Compound	Space group	Case	Method	Remark	Result
reaction TiCpCl3* → Ti(cyclo[CCHCHCHCH])Cl3* + H* on Al-terminated γ-TiAl(110) precovered with 5.8 C2H5 per nm²	-	A = 1.37 nm²	RPBE//rev-vdW-DF2	the surface itself rearranges; may include a further rebuilding of the surface	energy of the transition state relative to the gas-phase reactant 4.71 eV
a single Ta adatom on Ru(0001) under 1.5% of biaxial compression	-	-	r2SCAN+rVV10	-	distance to the nearest Ru atom (at the easiest hop's saddle) 2.31 Å; height above the clean surface's outermost atom (at the easiest hop's saddle) 1.84 Å; Bader charge (at the easiest hop's saddle) 0.86 e; magnitude of its Hirshfeld spin moment (at the easiest hop's saddle) 0.00 μB
monoclinic HfO2	P21/c	Sr on Hf's site next to interstitial Li, charge 0, spin 1/2, about C1 symmetry, nucleus: Hf with 7 O at 1.96 to 2.26 Å, 2.26 Å from the atom with the most spin	PBEsol on HSE06 geometries	this charge is never the stable one; the isotropic part lacks core polarization	isotropic ¹⁷⁷Hf hyperfine coupling a -13.5 MHz; axial ¹⁷⁷Hf hyperfine coupling b (A∥ = a + 2b) -0.69 MHz
wurtzite GaN	P63mc	In on Ga's site next to Mn on Ga's site, charge -1, spin 5/2, about Cs symmetry, nucleus: Ga with 4 N at 1.91 to 1.96 Å, 3.23 Å from the atom with the most spin, mean of 2 alike	HSE06	the isotropic part lacks core polarization	isotropic ⁶⁹Ga hyperfine coupling a 8.89 MHz; axial ⁶⁹Ga hyperfine coupling b (A∥ = a + 2b) 0.63 MHz
cubic diamond (carbon)	-	Ag_C, uncharged, 3 unpaired e⁻	r2SCAN + T-matrix	not checked against measurements; leaves out scattering by the defect's spin or reorientation	lowest resonant phonon-scattering frequency (sharp or broad, from the scattering phase shifts) 5.4 THz
amorphous oxide with a metal composition of In:Ga:Zn = 2:1:3	-	O atom (bonded to 1 Ga and 2 Zn; 3.86 Å from the defect) at interstitial H (charge -1; as H on metal; nearest metals Ga at 1.6 Å, In at 1.9 Å, Zn at 2.7 Å, Zn at 3.0 Å and Ga at 3.2 Å)	r2SCAN	such values missed their lab check; a learned potential made the glass; usually not the lowest form at this charge	quadrupole coupling C_Q of ¹⁷O 3.55 MHz; field-gradient asymmetry η 0.37
hydroxylated anatase TiO2(001), with 4.7 terminal OH per nm²	-	S atom (bonded to H and C, and to Ti of the surface) of intact adsorbed HexSH, coverage 0.78 per nm²	PBEsol ΔSCF on r2SCAN+rVV10 geometries	its lab check passed, but had no case like this; the real surface's full reconstruction is left out	core-level S 2p3/2 binding energy (from the vacuum level of the adsorbate-free surface, calibrated to one measured line) 168.92 eV
β-gallium(III) oxide	-	Rh_Ga, charge +2, spin 1, on the Ga site with 6 O at a mean 2.00 Å, about Cs symmetry, nucleus: Ga with 6 O at 1.91 to 2.10 Å, 3.12 Å from the atom with the most spin, mean of 2 alike	r2SCAN on HSE06 geometries	-	quadrupole coupling eQVzz/h of ⁶⁹Ga 15.3 MHz; net spin on the atom (in its Voronoi cell) -0.003 electrons
reaction Rh(MeCp)(chd)* → Rh(cyclo[C(CH2)CHCHCHCH])(chd)* + H* on Rh(111) precovered with 10.2 H per nm²	-	1.57 nm² cell, chd: 1,3-cyclohexadiene	RPBE//rev-vdW-DF2	any barrier to entering the layer is left out	energy of the transition state relative to the gas-phase reactant 1.29 eV
a Ge dangling bond (backed by three Ge) near the interface of Al2O3 on Ge(001)	-	0.7 Å into the Ge from interface 1, the upper (001) face of Ge against Al2O3, total charge 0, reaction: Ge-H + H′2 → Ge-H′ + HH′	r2SCAN+rVV10	one path at one site in one model; an end point may not be fully relaxed; not checked against measurements	energy of the final state relative to the neutral passivated site alone and H2 in the gas -0.02 eV
a shorted capacitor of polar (Pca21) Hf0.5Zr0.5O2 (001) between Mo(110) electrodes	-	8 cation planes thick, ordered alloy, bcc Mo strained to fit the film, abrupt single-domain model, polarization counted from cubic fluorite, polarized from bottom to top, with one added O atom in the top electrode, one per 79 Å², neutral cell	r2SCAN+rVV10	not checked against measurements	distance from the added O to the nearest Mo (after relaxation) 1.99 Å
bare Al(111)	-	reaction N2H4 → NHNH2* + H* (dissociative adsorption), 1.10 nm² cell	rev-vdW-DF2//r2SCAN+rVV10	not checked against measurements	adsorption energy before reaction (negative if bound) -0.85 eV; reaction energy (from the separated reactants to the product) -1.18 eV
low-cristobalite SiO2(101) carrying 4.9 single (Q³) SiOH groups per 100 Å²	-	reaction O-SiH(NMe2)2* + H2O → O-Si(NMe2)2(OH)* + H2 (co-reactant's ligand exchange; following O-H* + SiH(NMe2)3 → O-SiH(NMe2)2* + HNMe2; the grafted Si is bonded to one O of the surface), simulation cell of area 1.63 nm²	HSE06-D3(BJ)//r2SCAN+rVV10	-	calculated gap of the thin slab with its surface states (before the step) 5.27 eV; highest occupied level of the slab (before the step, relative to vacuum) -6.13 eV; lowest unoccupied level of the slab (before the step, relative to vacuum) -0.86 eV; calculated gap of the thin slab with its surface states (at the transition state) 4.76 eV; calculated gap of the thin slab with its surface states (after the step, with any gaseous product gone) 5.20 eV; highest occupied level of the slab (after the step, with any gaseous product gone, relative to vacuum) -6.09 eV
aluminum nitride	-	nearest-neighbor S_N–V_N pair, charge +1, spin 1/2, about C1 symmetry, nucleus: Al with 4 N at 1.88 to 1.89 Å, 6.02 Å from the atom with the most spin	DD-PBE0 on HSE06 geometries	the isotropic part lacks core polarization	isotropic ²⁷Al hyperfine coupling a 14.8 MHz; axial ²⁷Al hyperfine coupling b (A∥ = a + 2b) 1.39 MHz
amorphous La2Si2O7	-	reaction Si-O + CH3OH → Si-OCH3 + H-O of one molecule with one Si-O bond, at one 1.63 Å bond picked for a low transition state and for a low product, with the attacked Si bonded to 4 O, and the leaving O to 1 Si and 2 La at angles of 100° and 130° to the bond, in the product	r2SCAN+rVV10	a learned potential made the glass; other bonds change too	distance from the attacked Si to the leaving O 3.16 Å; distance from the attacked Si to the molecule's O 1.68 Å; distance from the molecule's O to the transferred H 3.29 Å; distance from the leaving O to the transferred H 0.98 Å
H-passivated Ge(111) slab, one H per top Ge atom, with 4.8 HCl per square nanometre adsorbed on it	-	cell area 1.25 nm²	r2SCAN+rVV10	a rebuilt layer, which a real surface needn't reach; this method missed its lab check on level shifts	highest occupied level of the slab's upper half (relative to vacuum) -5.59 eV; lowest unoccupied level of the slab's upper half (relative to vacuum) -4.39 eV